DFT results

r²SCAN predicts that tin replacing indium (site 3 of 3) in ordered In₀.₇₅Al₀.₂₅P₀.₅Sb₀.₅ (space group Pm, no. 6) (1 out of 12) has an energy of substitution of 1.26 eV.
r2SCAN+SOC gives a Ba₂RhPdGa(100) slab (space group P4/nmm, no. 129) (8.9 Å thick) a work function Φ of 2.61 eV.
HISS predicts that double perovskite MgNd₂TiO₆ has a calculated E_gap of 5.68 eV.
r²SCAN gives ordered In₀.₄Ga₀.₆P₀.₆As₀.₄ (space group R3m, no. 160) a lattice parameter along the a axis of 4.039 Å and a c lattice constant of 49.75 Å.